compound & symmetry & case & method & remark & result \\
\hline
Ca$_5$Pb$_3$ & No. 193 & (10$\bar{1}$1) slab, 10.4 Å thick layer & DFT-r2SCAN & doubtful: the gap is so narrow that the bands may be crossed or inverted & calculated smallest direct gap 0.202 eV \\
BaSeP$_2$O$_8$ & No. 12 & - & DFT-r2SCAN & - & volume 14 Å³ per atom \\
InAlPSb & No. 160 & - & DFT-HSE06 & - & calculated gap between filled and empty levels 0.055 eV \\
HfNb2VC4 & I4/mmm & (100) surface, 4.4 Å film & DFT-HSE06 & doubtful: it includes the strain energy of another functional's geometry & surface energy 1.6 J/m² \\